{"formula": "substitutional C on the N site near the interface of SiO2 on the polar faces of GaN", "case": "SiO2/GaN interface 1, gallium-polar (0001) orientation of the GaN, 3.9 Å into the GaN", "xc": "TASK", "remark": "one site in one model; shallow levels aren't counted", "q(EF = E_VBM), GaN [e]": 0.00, "stable charge state at the CBM of GaN [e]": -1}